Computed values

Calculations on wurtzite AlN (space group P63mc) (+2% biaxial strain in the (0001) plane, other dimensions held) with DFT (LDA) yield an electron band mass of 0.29 m_0. Calculations on Hf2Au (space group I4/mmm) (+0.8% biaxial strain in the (001) plane) with DFT-PBEsol yield an intrinsic resistivity at 300 K of 30 uOhm cm.